DFT results

DFT (r2SCAN) predicts that HfN6NbZr4 in Cm (under biaxial strain of +3% in the (001) plane) has a length of lattice vector a of 17.16 angstrom, a cell length b of 3.310 angstrom, a unit-cell parameter c of 5.494 angstrom, a ρ of 8.138 g/cc, an average nearest-neighbor distance of 2.239 angstrom and a shortest center-to-vertex distance in the Nb coordination polyhedron of 2.248 angstrom.

DFT (PBE) predicts that ordered Ge0.875Sn0.125 in P3m1 (under biaxial strain of -3% in the (0001) plane) has a length of lattice vector a of 4.030 angstrom, a unit-cell parameter c of 13.79 angstrom, a ρ of 5.369 g/cc, an average nearest-neighbor distance of 2.486 angstrom, a shortest center-to-vertex distance in the Sn coordination polyhedron of 2.573 angstrom and a d_max from Sn to its first coordination shell of 2.684 angstrom.

DFT (PBEsol) gives Fe2GeSi in P-6m2 (+1% biaxial strain in the (0001) plane) a length of lattice vector a of 4.917 angstrom, a unit-cell parameter c of 7.626 angstrom, a ρ of 6.627 g/cc, an average nearest-neighbor distance of 2.377 angstrom, a shortest center-to-vertex distance in the Ge coordination polyhedron of 2.403 angstrom and a d_max from Ge to its first coordination shell of 2.459 angstrom.

DFT (r2SCAN) predicts that Hf2WVO8 in Cmmm has a length of lattice vector a of 6.710 angstrom, a cell length b of 6.764 angstrom, a unit-cell parameter c of 6.280 angstrom, a ρ of 8.387 g/cc, an average nearest-neighbor distance of 1.975 angstrom and a shortest center-to-vertex distance in the Hf coordination polyhedron of 2.024 angstrom.